- Mo11RhSi24 (101) surface (P1, No. 1): DFT (r2SCAN) E_surf 1.73 J m-2
- Nb5Cu (Cmmm), (001) surface: DFT (r2SCAN) E_surf 1.96 J m-2
- Cs2NaGdCl6 (111) surface (Fm-3m, No. 225): DFT (r2SCAN) E_surf 0.24 J m-2
- chalcopyrite CdSnAs2 (I-42d), (001) surface: DFT (r2SCAN) E_surf 0.62 J m-2